DFT results

metal-ferroelectric-metal stack of (001)-oriented P4mm PbZr0.5Ti0.5O3 and Cr(001) electrodes at zero bias, 17 cation planes thick, ending in (Zr,Ti)O2, ordered alloy, bcc Cr strained to fit the film, abrupt single-domain model, at the interface that the polarization points toward / r2SCAN+rVV10 (remark: not checked against measurements) / areal density of contacts from the film's Zr to the electrode's Cr: 15.7 per nm² / shortest length of contacts from the film's Zr to the electrode's Cr: 2.74 Å / mean length of contacts from the film's Zr to the electrode's Cr: 2.81 Å